Simulation summary

Compound	System	Method	Remark	Shortest interfacial O–Ru bond, adsorbate O to surface Ru [Å]	Internal O-O bond length of the adsorbate [Å]
O2 adsorbed on Ru(0001) precovered with 4.9 C2H5 per nm²	1.02 nm² cell	rev-vdW-DF2	an adsorbed state may be short-lived; the layer has a lower arrangement that the search missed; the search may have missed a lower arrangement of the layer	2.11	1.36